(110)-oriented tetragonal Al₅CoNiRu₃ surface (space group P4mm, tetragonal), 8.3 Å film; BEEF-vdW; WF 4.94 eV